According to HISS, a Tc atom occupying a Zn lattice site in wurtzite zinc monoxide (space group #186) (μ_tot(q = +3) = 2 μB, μ_tot(q = +2) = 1 μB) (remark: the spin is unsure; such values missed their lab check) has an E_rel (q = +3, from the q = +2 geometry) of 0.93 eV, a Huang-Rhys parameter for charge state +3, from the relaxed geometry of charge state +2 of 22, an effective phonon energy at charge +3, +3/+2 configuration coordinate of 39 meV, an E_rel (q = +2, from the q = +3 geometry) of 0.98 eV, a Huang-Rhys parameter for charge state +2, from the relaxed geometry of charge state +3 of 23 and an effective phonon energy at charge +2, +3/+2 configuration coordinate of 39 meV.